Simulation summary

According to r2SCAN+rVV10, monoclinic HfO2 (P21/c) with uncompensated O vacancies on 3.12% of O sites (clamped to the polar phase's (001) plane at -2% biaxial strain, in its own lowest orientation, Hf32O62 cell) has an effective coordination number of Hf of 6.5, a mean bond distance of Hf to its bonded neighbours of 2.106 Å, an effective coordination number of O of 3.4 and a mean bond distance of O to its bonded neighbours of 2.106 Å.
According to r2SCAN+rVV10, monoclinic HfO2, space group P21/c (clamped to the polar phase's (111) plane at -3% biaxial strain, in its own lowest orientation) (remark: the monoclinic phase is strongly distorted) has an effective coordination number of Hf of 6.4, a mean bond distance of Hf to its bonded neighbours of 2.104 Å, an effective coordination number of O of 3.3 and a mean bond distance of O to its bonded neighbours of 2.109 Å.